Computed values

1. GeP3 [Pmm2]: r²SCAN formation energy per atom 0.12 eV per atom